Hf2Ti4NiSb (Pm), -0.8% biaxial strain in the (100) plane by r2SCAN => N(E) within ~0.2 eV of E_F 0.879 states/eV per atom, strain energy 1.783 meV per atom, mean in-plane stress (negative in compression) -2.092 GPa
C2H5N3O3 (Cc), at p = 3 GPa by r2SCAN+D3(BJ) => effective mass of electrons 2.27 mₑ
TbCuAs2 (P4/nmm), +0.75% biaxial strain in the (001) plane by PBEsol => N(E) within ~0.2 eV of E_F 1.947 states/eV per atom, DOS spin polarization near E_F -84.69 %, highest spin magnetic moment among all atomic sites 5.918 μ_B, strain energy 1.172 meV per atom, mean in-plane stress (negative in compression) 1.317 GPa
C6H4Br2O2S (Pc), -1% (001) biaxial strain by rVV10 => average volume per atom 13 Å³ per atom